Experiment gives SiO2 (amorphous) an electron affinity of 0.9 eV (300 K, approximate). According to TPSS, the (0001) surface of α-quartz SiO2 in P3221 (5.5 Å film) has an electron affinity of 4.46 eV.

At the PBE+D3(BJ) level, a 2D form of Zr2N2ClBr in R3m (1L) (remark: doubtful) shows an electron affinity of 4.54 eV.

According to DFT (PBE), a (110) film of CsI (about 10 Å thick, with K for the outermost Cs) has an electron affinity of 2.34 eV.

As measured, ZnS (zincblende, F-43m) has an electron affinity of 3.9 eV. According to RPBE+U, a (11-20) slab of 9R-zinc(II) sulfide (thickness t = 5.8 Å) has an electron affinity of 3.27 eV.

According to HSE06 hybrid DFT, a sheet of PtSe2 (remark: doubtful: the k-points may have missed a band edge, or a crossing of bands) has an electron affinity of 4.21 eV.

At the HSE06@PBE level, a (10-11) slab of Y2TeO6 in R-3 (thickness t = 4.9 Å) shows an electron affinity of 2.44 eV.

At the DFT (PBEsol) level, a 2D form of HfSSe shows an electron affinity of 5.03 eV.

At the DFT (PBEsol) level, a (100) slab of SnSiO4 in Pmn21 (thickness t = 5.9 Å) shows an electron affinity of 6.15 eV.

At the r2SCAN meta-GGA level, the (11-20) surface of Ca2Cl3Br in P-6m2 (11.8 Å film) shows an electron affinity of 1.77 eV.

At the SCAN level, a 2D form of ZnI2 (zinc diiodide) in P42/nmc (2-layer-thick film) shows an electron affinity of 3.22 eV.

According to HSE06 hybrid DFT, the (11-20) surface of Na3ClI2 in P-3m1 (4.4 Å film) has an electron affinity of 2.06 eV.

At the DFT (PBE) level, a (100) slab of GaAlAs2 in Pmn21 (thickness t = 6.1 Å) shows an electron affinity of 4.44 eV.